| crystal | symmetry | functional | density of states within about 0.2 eV of the Fermi energy [states/eV per atom] | total energy with respect to the body-centered cubic phase [meV per atom] |
|---|---|---|---|---|
| beryllium | P4<sub>2</sub>/mnm, #136 | rVV10 | 0.090 | -44.12 |